Computed values

When CH₃CH₂OH on F-precovered Ru(0001) (11.8 F/nm²) (lateral cell area: 1.02 nm²) is calculated with rev-vdW-DF2, the minimum adsorbate–surface O–Ru distance is 2.06 angstrom, the maximum C–H bond distance in the adsorbate is 1.10 angstrom, the r(C–C) within the adsorbate is 1.51 angstrom, the adsorbate C–O bond length is 1.47 angstrom and the adsorbate O–H bond length is 1.01 angstrom.